Simulation summary

ScCoP [Pnma], neutral Sc vacancy, 24-atom cell; DFT-r2SCAN; density of states within about 0.4 eV of the Fermi level: 0.676 states/eV per atom